Computed values

Q: What does r²SCAN+rVV10 give for Bi2Au3Cs3 (R-3m)?
A: The formation energy is -0.45 eV per atom.

Task: estimate the PBE result for La2SbO2 (Ibam).
Answer: formation energy -2.70 eV per atom

Task: estimate the r²SCAN+rVV10 result for CsTeO3 (R3m).
Answer: formation energy -1.29 eV per atom

Q: What does r²SCAN+U give for Fe5Ag4O10 (P-1)?
A: The formation energy is -1.15 eV per atom.

Q: What does PBE give for Hf3GeO8 (P1)?
A: The formation energy is -2.96 eV per atom.

When CsHSO4 (P21/c) is measured, the formation enthalpy is -1158.1 kJ/mol (298 K).
Task: estimate the r²SCAN+rVV10 result for CsHSO4 (P21).
Answer: formation energy -1.72 eV per atom

Task: estimate the r²SCAN result for SiPN3 (Cm).
Answer: formation energy -0.76 eV per atom

Q: What does r²SCAN give for MnFeCo (Pnma)?
A: The formation energy is 0.01 eV per atom.

Q: What does r²SCAN give for CuLu2PS2 (C2/m)?
A: The formation energy is -1.68 eV per atom.

Q: What does r²SCAN+rVV10 give for K2Po (Fm-3m)?
A: The formation energy is -1.06 eV per atom.

Q: What does r²SCAN give for NiCs2Cl5 (P4/mmm)?
A: The formation energy is -1.59 eV per atom.

Task: estimate the r²SCAN+rVV10 result for FeMnKS3 (C2221).
Answer: formation energy -1.01 eV per atom